{"formula": "Hf2Nb2Zn", "sg": "I4/mmm, tetragonal", "case": "(110) surface plane, film 7.0 angstroms in thickness", "xc": "LDA", "density of states within about 0.2 eV of the Fermi level [states/eV per atom]": 1.139}
{"formula": "FeNbGe2", "sg": "P4/nmm, tetragonal", "case": "(100) surface plane, film 7.2 angstroms in thickness", "xc": "HSE06", "density of states within about 0.2 eV of the Fermi level [states/eV per atom]": 0.333, "spin polarisation near the Fermi level [%]": 5.19, "largest spin moment on one atom [μB]": 2.992}
{"formula": "CaYPd4Al2", "sg": "P-6m2, hexagonal", "case": "(11-20) surface plane, film 4.3 angstroms in thickness", "xc": "r²SCAN", "remark": "doubtful", "density of states within about 0.2 eV of the Fermi level [states/eV per atom]": 0.546}
{"formula": "Au2AgInSb", "sg": "P3m1, trigonal", "case": "(11-20) surface plane, film 4.3 angstroms in thickness", "xc": "MS-PBEl", "density of states within about 0.2 eV of the Fermi level [states/eV per atom]": 0.195}